DFT results

Crystal & Symmetry & Case & Method & Remark & Result \\
\hline
adsorbate-free β-phase Ga$_{2}$O$_{3}$(010) & - & ordered monolayer of the phosphonic acid C6H7O3P (R-PO(OH)2 → RPO3H* + H*, R = phenyl, H* on a surface anion), grafting density 4.37 molecules/nm², 3 per simulation cell & optB88-vdW on rev-vdW-DF2 geometries & not checked against measurements; the uncoated surface has a lower, rebuilt form; protons moved, so the layer isn't quite the equation's product & reaction energy per molecule relative to the uncoated surface and gas-phase molecules (negative = favorable) -3.71 eV \\
hydroxylated monoclinic HfO2(-111), with 2.3 terminal OH, 2.3 bridging OH and 2.3 H2O per nm² & - & reaction O-H* + WF6 → O-WF5* + HF (first ligand exchange), 1.31 nm² cell & RPBE//r2SCAN+rVV10 & not checked against measurements & reaction energy ΔE at the best site sampled, with reactants and products at infinite separation 0.29 eV \\
a bilayer of GaSe-type GaInSe2 (Se-In-Ga-Se from the bottom) on GaSe-type GaInSe2 (Se-Ga-In-Se from the bottom) in AbbA AccA stacking & - & sites lettered from the bottom, anions in capitals & optB86b-vdW & not checked against measurements; sensitive to the choice of valence shells & E$_{rel}$ vs. AbbA BaaB stacking 75.23 meV per unit cell; interlayer spacing d (between the facing atomic planes) 3.738 angstrom \\
H-terminated Ge(100)-(2×1) (one H per dimer atom) & - & recoil ejection of H from the surface, PKA: outermost H, H-Ge bonds to the surface: 1, recoil energy 3.892 eV at polar angle 50° from the outward normal, random unblocked azimuth, 1.28 nm² cell, 0 K, single MD trajectory & r2SCAN molecular dynamics & - & change in potential energy ΔU at t = 3.66 fs 1.76 eV; change in potential energy ΔU at t = 10.35 fs 2.93 eV; change in potential energy ΔU at t = 21.11 fs 3.12 eV; change in potential energy ΔU at t = 33.11 fs 3.13 eV; change in potential energy ΔU at t = 45.91 fs 3.14 eV \\
one Ar atom on free-standing monolayer 1H-WSe$_{2}$ lacking two Se atoms, one from each face and as near each other as possible & - & permeation TS & r2SCAN+rVV10 & bonds of the sheet break open; new bonds form within the sheet; within the noise & ν$_{imag}$ along the path (sheet atoms frozen) 52 cm^-1 \\
amorphous phase of Hf$_{2}$Si$_{2}$O$_{5}$N$_{2}$ & - & one N2 molecule, at one cell's bottleneck, in a ring of 1 Hf, 5 Si, 4 N and 2 O atoms, centred 2.15 Å from the nearest atom of the undisturbed glass, closest contact N to O 2.32 Å & rev-vdW-DF2 on r2SCAN+rVV10 geometries & not checked against measurements; a learned potential made the glass; for the intact gas, which may also react with the glass & E$_{TS}$ − E$_{gas}$ for permeation (TS: highest point of the easiest path through the glass, gas: free-gas reference state) 2.61 eV; diffusion barrier (highest point on the lowest-barrier path through the glass, relative to the lowest-energy site) 2.19 eV \\
rutile GeO2 & P42/mnm & Cr on Ge's site, net spin 2 μB at charge 0 and 3 μB at charge -1 & HISS & such barriers missed their lab check, and real ones can be far lower & classical electron capture barrier at charge 0 from the configuration coordinate diagram 1.43 eV; Marcus barrier for electron capture in charge state 0 1.49 eV; classical hole-capture energy barrier from the crossing of the configuration-coordinate curves, initial charge -1 0.15 eV; Marcus barrier for hole capture in charge state -1 0.13 eV \\
monoclinic ZrO$_{2}$ & - & Nb–O complex ($\mathrm{Nb_{Zr}}$–$\mathrm{O_{i}}$), charge -2, spin 1/2, about C1 symmetry, nucleus: Nb with 8 O at 2.04 to 2.39 Å, part of the defect and with the most spin & hybrid DFT (HSE06) & transition-metal guests' couplings missed their lab check; much of the isotropic part may be the PAW potential's error; the PAW potential put a test molecule's isotropic part far off; the orbital term is left out, and may be large & ⁹³Nb isotropic hyperfine coupling constant -249 MHz \\
wurtzite ZnO & - & Ag–N complex (AgZn–NO), charge +1, spin 1/2, about Cs symmetry, nucleus: O with 4 Zn at 1.95 to 1.99 Å, 4.78 Å from the atom with the most spin, mean of 2 alike & hybrid DFT (HSE06) & this charge is never the stable one; the ground state is unsure & spin-up minus spin-down p occupation in the atom's PAW sphere -0.013 electrons \\
SiH2Cl2 adsorbed on Si-terminated IrSi(011) (axes b < a < c) precovered with 7.6 Si per nm² & - & 1.57 nm² cell & RPBE//rev-vdW-DF2 & the same calculation in rev-vdW-DF2 missed its lab check on clean surfaces; an adsorbed state may be short-lived & ΔE$_{ads}$ relative to the clean surface (positive = weaker adsorption) 0.00 eV \\
reaction Ru(tmm)(CO)3* → Ru(CH2C(CH)CH2)(CO)3* + H* on Al-terminated RuAl(100) precovered with 14.9 Al per nm² & - & 1.61 nm² cell, tmm: trimethylenemethane & r2SCAN+rVV10//rev-vdW-DF2 & the same calculation in rev-vdW-DF2 missed its lab check on clean surfaces' barriers; the surface itself rearranges; the layer is metastable; a lower path, on which other bonds change too, may exist & E$_{a}$,app (from the gas-phase reactant) -0.16 eV \\
β-phase Si$_{3}$N$_{4}$ (0001) surface functionalized with OH at 6.0 groups/nm² and NH at 6.0 groups/nm² & - & etch step (*N)SiF3 + HF(g) + NH3(g) → *NH + NH3(g) + SiF4(g) (HF breaking the last Si-N back bond, with NH3 as the proton's relay; once the site has reacted with 2 HF), 1.50 nm² surface cell & transition-state theory on HSE06-D3(BJ)//r2SCAN+rVV10 & r2SCAN+rVV10 missed its lab check on barriers; a higher saddle may lie on the way; a proton is already shared or passed in the adsorbed state; the adsorbed state has already changed a bond; the surface is metastable, as it has a lower form & base-10 logarithm of the first-order rate constant in s⁻¹ for reaction of the adsorbed reactant at 25 °C -10.3; base-10 logarithm of the first-order rate constant in s⁻¹ for reaction of the adsorbed reactant at 250 °C -0.5 \\
wurtzite GaN & #186 & B–Cd complex (BGa–CdGa), charge 0, spin 1/2, about C1 symmetry, nucleus: N with 1 B at 1.65 Å and 3 Ga at 2.00 to 2.01 Å, 2.51 Å from the atom with the most spin & PBEsol on HSE06 geometries & - & ¹⁴N isotropic hyperfine coupling constant 8.21 MHz; dipolar hyperfine coupling T of ¹⁴N (A∥ = A$_{iso}$ + 2T) 3.39 MHz; ¹⁴N nuclear quadrupole coupling constant 0.84 MHz; spin density integrated over the atom's Voronoi cell 0.065 electrons \\
O vacancy near the interface of a HfO$_{2}$ and SiO$_{2}$ bilayer on Si(001), HfO$_{2}$ outermost & - & 0.1 Å into the amorphous HfO2 from interface 3, the second interface of SiO2 with HfO2, at a site bonded to 2 Hf + 1 Si, Fermi level at the VBM of Si, against O2 molecules & hybrid DFT (HSE06) & one site in one model; not checked against measurements & formation energy (q = +1) 6.43 eV; formation energy (q = 0) 5.46 eV \\
the reaction Ru(hfac)2(CO)2* + O* → Ru(hfac)2(CO)* + CO2* on Ru(0001) & - & hfac: hexafluoroacetylacetonate & r2SCAN+rVV10//rev-vdW-DF2 & the same calculation in rev-vdW-DF2 missed its lab check; a lower path, on which other bonds change too, may exist & activation energy relative to the separately adsorbed reactants 2.24 eV \\
gas-phase oxidative-addition pathway from Ir(CH$_{2}$CHCH$_{2}$)(CO)$_{2}$ + CH$_{3}$CH$_{2}$I to Ir(CH$_{2}$CHCH$_{2}$)(C$_{2}$H$_{5}$)I(CO)$_{2}$ & - & - & ωB97X-D3(BJ) & the path may end in a higher isomer of the product & Hirshfeld partial charge on Ir in the reaction product 0.18 e \\